Calculated properties

ωB97M-V//ωB97X-D3(BJ) run on gaseous HfF3(C2H4), name: (ethylene)trifluorohafnium (remark: not checked against measurements) finished: adiabatic ionization potential = 7.09 eV
PBE0-D3(BJ)//ωB97X-D3(BJ) run on gaseous GeF2Cl2, name: dichlorodifluorogermane (remark: not checked against measurements) finished: adiabatic ionization potential = 11.89 eV, vertical electron affinity EA_v = 0.44 eV, adiabatic electron affinity = 1.92 eV, anion VDE = 3.69 eV
ωB97M-V//ωB97X-D3(BJ) run on gaseous SnF3(SMe2), name: (dimethyl sulfide)trifluorotin (remark: not checked against measurements) finished: adiabatic ionization potential = 7.41 eV
ωB97M-V//ωB97X-D3(BJ) run on gaseous Ti(SiCl3)Cl2, name: dichloro(trichlorosilyl)titanium (remark: not checked against measurements; a ground state's spin is unsure) finished: adiabatic ionization potential = 8.06 eV
ωB97M-V//ωB97X-D3(BJ) run on gaseous TaF4(NMe3), name: tetrafluoro(trimethylamine)tantalum (remark: not checked against measurements) finished: adiabatic ionization potential = 6.16 eV
B2GP-PLYP-D3(BJ)//ωB97X-D3(BJ) run on gaseous CoF4, name: cobalt tetrafluoride (remark: not checked against measurements; the double hybrid and the other functionals disagree; a ground state's spin is unsure) finished: adiabatic ionization potential = 15.19 eV
CCSD(T)//ωB97X-D3(BJ) run on gaseous RhCl2, name: rhodium dichloride (remark: not checked against measurements; a ground state's spin is unsure) finished: adiabatic ionization potential = 10.12 eV
ωB97M-V//ωB97X-D3(BJ) run on gaseous TiCl3(OiPr), name: trichloro(isopropoxo)titanium (remark: not checked against measurements; the ion is at best metastable) finished: adiabatic ionization potential = 10.19 eV
B2GP-PLYP-D3(BJ)//ωB97X-D3(BJ) run on gaseous IrCl(OH), name: chloro(hydroxo)iridium (remark: not checked against measurements; a ground state's spin is unsure) finished: adiabatic ionization potential = 9.36 eV
ωB97M-V//ωB97X-D3(BJ) run on gaseous Sr, name: strontium atom (remark: not checked against measurements) finished: adiabatic ionization potential = 5.76 eV
ωB97M-V//ωB97X-D3(BJ) run on gaseous SCl2, name: sulfur dichloride finished: adiabatic ionization potential = 9.43 eV, adiabatic electron affinity = 1.95 eV
CCSD(T)//ωB97X-D3(BJ) run on gaseous PH2Et, name: ethylphosphine (remark: not checked against measurements) finished: adiabatic ionization potential = 8.84 eV